First-principles data

Q: What does r2SCAN give for substitutional carbon on the nitrogen site (CN) (next to 6 W) in tungsten molybdenum nitride W2MoN3 (space group P-6m2) (biaxial ε_∥ = +2% on (0001), doping level 1/12)?
A: The density of states within about 0.4 eV of the Fermi level is 0.341 states/eV per atom.

Q: What does revPBE give for a neutral cobalt-site vacancy (VCo) (site 2 of 2) in cobalt nickel silicide Co3NiSi8 (space group Pmmm) (24 atoms per supercell)?
A: The density of states within about 0.4 eV of the Fermi level is 0.259 states/eV per atom.